At the DFT (LDA) level, a (10-10)-oriented surface of Ge2 Ni3 Si1 Ti3 (P-62m, #189) (21.3 Å thick) shows a work function Φ of 3.99 eV.